Simulation summary

r²SCAN gives Ge<sub>2</sub>BiSbTe<sub>5</sub> in No. 8 a volume of 32.8 Å³ per atom.
WC predicts that TiV<sub>2</sub>WN<sub>4</sub> in No. 25 (+1.6% isotropic strain within the (001) plane) (remark: doubtful) has a density of states within about 0.2 eV of the Fermi level of 0.137 states/eV per atom.
SevenNet-l3i5 (machine-learned potential) predicts that LuFe<sub>6</sub>Ge<sub>3</sub>Si<sub>3</sub> in No. 187 (uniaxial strain ∥ [0001]: +2.4%) has a volume of 13.4 Å³ per atom.
SevenNet-l3i5+D3(BJ) (machine-learned potential) predicts that PbSnO2 in P4mm (+2% uniaxial strain along [001]) has an energy relative to the unstrained cell of 0.792 meV/atom and a uniaxial stress, positive in tension of 0.671 GPa.
r²SCAN predicts that Al<sub>5</sub>BN<sub>6</sub> in No. 156 (at p = 2.5 GPa) has a computed band gap of 4.80 eV.
mBJ gives HfZr<sub>2</sub>TiO<sub>8</sub> in No. 121 (uniaxial strain ∥ [100]: -1.5%) a mean electron mass of 3.76 electron masses.
PET-OMat-S (machine-learned potential) gives AuSnTeSe in R3m (remark: without LO-TO splitting) a top optical phonon of 133 cm⁻¹.
PBEsol predicts that Zr<sub>5</sub>TiN<sub>6</sub> in No. 47 has a volume of 11.4 Å³ per atom.
vdW-DF-cx predicts that AuHgPb<sub>8</sub> in No. 21 (+1.5% isotropic strain within the (010) plane) (remark: doubtful: it includes the strain energy of another functional's geometry) has an energy relative to the unstrained cell of 9.764 meV/atom.
r²SCAN gives NbMoPt<sub>2</sub> in No. 25 a density of states within about 0.2 eV of the Fermi level of 0.482 states/eV per atom and a mean Fermi velocity of 5.494 10⁵ m/s.
LDA gives a two-dimensional structure of Hf<sub>3</sub>TaS<sub>3</sub>Se<sub>5</sub> (both in-plane lattice constants changed by +1%) a mean distance to the nearest neighbour of 2.533 Å, a height between the outermost atoms of 3.240 Å, a shortest distance from Se to its first shell of neighbours of 2.579 Å and a longest distance from Se to its first shell of neighbours of 2.654 Å.
PBEsol predicts that LiBiSeTe in No. 31 (uniaxial strain ∥ [001]: +1%) has a lattice constant a of 4.442 Å, a lattice constant b of 11.52 Å, a lattice constant c of 4.215 Å, a density of 6.505 g/cm³, a mean distance to the nearest neighbour of 2.705 Å and a shortest distance from Bi to its first shell of neighbours of 2.798 Å.
HSE06@PBE gives LiBiO<sub>2</sub> in No. 166 a computed smallest direct gap of 2.483 eV.
WC predicts that cubic ReO<sub>3</sub> (+1% isotropic strain within the (110) plane) has a lowest optical phonon at the zone centre (negative if imaginary) of 347.2 cm⁻¹.
MACE-MPA-0+D3(BJ) (machine-learned potential) gives InAlO3 in R32 (remark: without LO-TO splitting) a top optical phonon of 672 cm⁻¹.
PBEsol gives Zr<sub>4</sub>Hf<sub>3</sub>N<sub>7</sub> in No. 12 (+1% isotropic strain within the (001) plane) a density of states within about 0.4 eV of the Fermi level of 0.300 states/eV per atom, an energy relative to the unstrained cell of 3.534 meV/atom and a mean in-plane stress, positive in tension of 4.968 GPa.
RPBE gives ZnO in P42/mnm a lowest optical phonon at the zone centre (negative if imaginary) of 58.54 cm⁻¹.
PET-OMat-S (machine-learned potential) predicts that AlCoPtNi in No. 25 has an energy of formation of -0.35 eV per atom.
PBEsol predicts that MoWAl2N4 in P3m1 (+0.75% uniaxial strain along [0001]) has a volume of 11.1 Å³ per atom.
r²SCAN gives ordered PbS<sub>0.5</sub>Se<sub>0.5</sub> in No. 156 (remark: without LO-TO splitting) a top optical phonon of 157 cm⁻¹.
PBE predicts that ordered In<sub>1.5</sub>Ga<sub>0.5</sub>S<sub>3</sub> in No. 146 has a density of 4.623 g/cm³, a mean distance to the nearest neighbour of 2.524 Å, a lattice constant a of 6.549 Å, a lattice constant c of 17.60 Å and a mean distance from the S site to its 4 nearest neighbours of 2.622 Å.
PW91 predicts that Zr<sub>2</sub>CoAuSn<sub>2</sub> in No. 160 has a mean electron mass of 1.16 electron masses.
LDA predicts that 2H-CrSe<sub>2</sub> (remark: doubtful: it includes the strain energy of another functional's geometry) has an energy of formation of -0.52 eV per atom.
MACE-MPA-0 (machine-learned potential) gives SnHfSi<sub>2</sub>O<sub>8</sub> in No. 47 a lowest optical phonon at the zone centre (negative if imaginary) of 91.70 cm⁻¹.
HSE06@PBE gives ZnPdO2 in Pmna a computed smallest direct gap of 2.829 eV.
r²SCAN predicts that Sc<sub>2</sub>GaN<sub>3</sub> in No. 164 has a lattice constant a of 3.136 Å, a lattice constant c of 7.538 Å, a density of 5.216 g/cm³, a mean distance to the nearest neighbour of 2.192 Å, a shortest distance from Sc to its first shell of neighbours of 2.216 Å and a longest distance from Sc to its first shell of neighbours of 2.235 Å.
PBE predicts that WTaIrPt in No. 25 has an energy of formation of -0.42 eV per atom.
rev-vdW-DF2 gives AgLi<sub>7</sub>O<sub>4</sub> in No. 8 (at the lattice parameters of NaLi<sub>7</sub>O<sub>4</sub>) a mean electron mass of 0.67 electron masses.
PBE predicts that Hf2ZrTiN4 in P2/m (+2% biaxial strain in the (001) plane) has a lattice constant a of 5.439 Å, a lattice constant b of 3.249 Å, a lattice constant c of 5.613 Å, a density of 9.851 g/cm³, a mean distance to the nearest neighbour of 2.253 Å and a shortest distance from N to its first shell of neighbours of 2.239 Å.
LDA gives BaCaTi<sub>2</sub>O<sub>6</sub> in No. 123 (+1.2% isotropic strain within the (110) plane) a strain normal to the (110) plane of -0.763 %.
HSE06 predicts that ordered In<sub>0.5</sub>Ga<sub>0.5</sub>Sb in No. 156 (+2% isotropic strain within the (0001) plane) (remark: doubtful: the step to a band edge, which was taken from another method's bands, may not hold here) has a computed band gap of 0.00 eV. Measurements on unstrained In0.5Ga0.5Sb (alloy, F-43m) find a band gap of 0.34 eV.
PBEsol predicts that YTaO<sub>4</sub> in No. 115 has a lattice constant a of 3.553 Å, a lattice constant c of 5.339 Å, a density of 8.225 g/cm³, a mean distance to the nearest neighbour of 2.094 Å and a shortest distance from Ta to another atom of 2.018 Å. In experiments on YTaO4 (phase not stated), the density is 7.5 g/cm³ (Nb-activated phosphor).